Simulation summary

With PBE+D3(BJ), we obtain for MoWSn₂S₈ (space group Pmm2) (under uniaxial strain of -3% in the [100] direction) a first-shell Mo bond distance (max.) of 2.417 Å and a mean strain normal to the load axis of 1.358 %. With GGA-PBE, we obtain for MoTa (space group Cmmm) a first-shell Mo bond distance (max.) of 2.837 Å. With GGA-PBEsol, we obtain for Mo₂W₃C₅ (space group Cm) ((100)-plane biaxial strain: +1.5%) a first-shell Mo bond distance (max.) of 2.227 Å and an out-of-plane strain ε⊥ for the (100) orientation of -0.840 %. With r²SCAN+rVV10, we obtain for MoWSn₂Se₈ (space group Imm2) a first-shell Mo bond distance (max.) of 2.603 Å. Calculations on HfMoO5 (space group Pm) (-4.5% uniaxial strain along [100]) with GGA-PBE yield a first-shell Mo bond distance (max.) of 2.076 Å and a mean strain normal to the load axis of 1.479 %. With r²SCAN, we obtain for Mo₃W₄Ta (space group Cmmm) (under uniaxial strain of +1% in the [010] direction) a first-shell Mo bond distance (max.) of 2.784 Å and a mean strain normal to the load axis of -0.282 %. Calculations on MoTaV₂O₈ (space group Cmmm) with GGA-PBE yield a first-shell Mo bond distance (max.) of 2.026 Å. With r²SCAN, we obtain for MoTiHf₂Si₄ (space group Pm) ((001)-plane biaxial strain: -1%) a first-shell Mo bond distance (max.) of 2.744 Å and an out-of-plane strain ε⊥ for the (001) orientation of 1.042 %. With GGA-PBE, we obtain for Mo₂W₃ (space group C2/m) ((010)-plane biaxial strain: +1%) a first-shell Mo bond distance (max.) of 2.780 Å and an out-of-plane strain ε⊥ for the (010) orientation of -0.866 %. Calculations on Mo₃WTe₈ (space group Imm2) (under uniaxial strain of +0.5% in the [001] direction) with rev-vdW-DF2 yield a first-shell Mo bond distance (max.) of 2.738 Å and a mean strain normal to the load axis of -0.106 %. Calculations on Mo₃W₄N₇ (space group P6̄m2) ((112̄0)-plane biaxial strain: +2.4%) with r²SCAN (remark: doubtful) yield a first-shell Mo bond distance (max.) of 2.336 Å. Calculations on MoWLa₂N₆ (space group Pmm2) (at 2.5 GPa) with GGA-PBE yield a first-shell Mo bond distance (max.) of 1.776 Å and a relative volume change of -4.329 %.